Calculations on NbTi₂Ru₃ (P4/mmm) with DFT (r2SCAN) yield a D(E) averaged from about 0.2 eV below to about 0.2 eV above EF of 0.533 states/eV per atom.

Calculations on Ta2W (P4/nmm) with DFT (PBEsol) yield a D(E) averaged from about 0.2 eV below to about 0.2 eV above EF of 0.836 states/eV per atom.

With rVV10, we obtain for CdSnSe2 (P4/mmm) a D(E) averaged from about 0.2 eV below to about 0.2 eV above EF of 0.199 states/eV per atom and a ⟨vF⟩ of 7.030 10⁵ m/s.

With r2SCAN+SOC, we obtain for HfIn₂Zn (I-4m2) a D(E) averaged from about 0.2 eV below to about 0.2 eV above EF of 0.599 states/eV per atom and a ⟨vF⟩ of 5.434 10⁵ m/s.

With hybrid DFT (HSE06), we obtain for MoCu₂ (I4/mmm) (at the lattice parameters of NbCu₂) a D(E) averaged from about 0.2 eV below to about 0.2 eV above EF of 0.528 states/eV per atom and a ⟨vF⟩ of 5.573 10⁵ m/s.

Calculations on Y₂LuGaN (P4/mmm) with optB88-vdW yield a D(E) averaged from about 0.2 eV below to about 0.2 eV above EF of 0.379 states/eV per atom.

Calculations on SrZn₅ (P6/mmm) with HISS (remark: doubtful) yield a D(E) averaged from about 0.2 eV below to about 0.2 eV above EF of 0.395 states/eV per atom.

Calculations on MnWF₆ (R-3) with DFT (PBEsol) yield a D(E) averaged from about 0.2 eV below to about 0.2 eV above EF of 0.837 states/eV per atom, a spin polarization P close to the Fermi level of -100 %, a Hill shear modulus of 10.79 GPa, a Young's modulus (Voigt–Reuss–Hill average) of 22.10 GPa, a c11 of 20.81 GPa and a c12 of -10.01 GPa.

Calculations on AuMg₃Zn₂ (Amm2) with DFT (r2SCAN) yield a D(E) averaged from about 0.2 eV below to about 0.2 eV above EF of 0.221 states/eV per atom.

With TM, we obtain for Y₂RuPtZn (Imm2) a D(E) averaged from about 0.2 eV below to about 0.2 eV above EF of 0.527 states/eV per atom.

Calculations on TiGe (Pnma) with DFT (r2SCAN) yield a D(E) averaged from about 0.2 eV below to about 0.2 eV above EF of 0.294 states/eV per atom.

Calculations on MgHf₂C (P6₃/mmc) with DFT (r2SCAN) yield a D(E) averaged from about 0.2 eV below to about 0.2 eV above EF of 0.560 states/eV per atom.

With DFT (r2SCAN), we obtain for IrPt (Pmma) (on the lattice of CoPt) a D(E) averaged from about 0.2 eV below to about 0.2 eV above EF of 1.361 states/eV per atom.

With DFT (r2SCAN), we obtain for ordered ScAl₀.₅Ga₀.₅ (Fm-3m) a D(E) averaged from about 0.2 eV below to about 0.2 eV above EF of 0.375 states/eV per atom and a ⟨vF⟩ of 3.286 10⁵ m/s.

Calculations on ZrTiPt (P4/nmm) with MS2 yield a D(E) averaged from about 0.2 eV below to about 0.2 eV above EF of 0.606 states/eV per atom.

With HISS, we obtain for WVC₂ (Pmm2) a D(E) averaged from about 0.2 eV below to about 0.2 eV above EF of 0.487 states/eV per atom, a ⟨vF⟩ of 3.644 10⁵ m/s, a Hill shear modulus of 223.0 GPa, a Young's modulus (Voigt–Reuss–Hill average) of 558.6 GPa, a VRH Poisson's ratio of 0.253 and an aggregate compressional wave velocity VP of 7.742 km/s.

With MGGAC, we obtain for ScZr₂MgN (P4/mmm) (+2.4% equibiaxial strain in (001), other strain components zero) a D(E) averaged from about 0.2 eV below to about 0.2 eV above EF of 0.471 states/eV per atom.

With DFT (PBEsol), we obtain for Ti₃WC₄ (R-3m) a D(E) averaged from about 0.2 eV below to about 0.2 eV above EF of 0.278 states/eV per atom.

Calculations on W₃TaRh₂ (Fmm2) with r2SCAN+SOC yield a D(E) averaged from about 0.2 eV below to about 0.2 eV above EF of 0.837 states/eV per atom.

With WC, we obtain for V₂Ru (P-3m1) (at the lattice parameters of Ta₂Ru) a D(E) averaged from about 0.2 eV below to about 0.2 eV above EF of 0.825 states/eV per atom.

Calculations on ZrRu₂TaN₄ (P2/m) with DFT (r2SCAN) yield a D(E) averaged from about 0.2 eV below to about 0.2 eV above EF of 0.362 states/eV per atom.

With optB88-vdW, we obtain for Li₂PtSn (F-43m) a D(E) averaged from about 0.2 eV below to about 0.2 eV above EF of 0.344 states/eV per atom, a ⟨vF⟩ of 9.282 10⁵ m/s, a Drude plasma energy ħω_p averaged over directions of 6.954 eV and a ρ0λ averaged over transport directions of 9.655 10⁻¹⁶ Ω m².

Calculations on PdAuNiIn (Pmmm) with DFT (r2SCAN) yield a D(E) averaged from about 0.2 eV below to about 0.2 eV above EF of 0.256 states/eV per atom, a ⟨vF⟩ of 4.451 10⁵ m/s, a Drude plasma energy ħω_p averaged over directions of 3.703 eV and a ρ0λ averaged over transport directions of 23.88 10⁻¹⁶ Ω m².

With hybrid DFT (HSE06), we obtain for SrPd₂SiP (I4mm) a D(E) averaged from about 0.2 eV below to about 0.2 eV above EF of 0.332 states/eV per atom.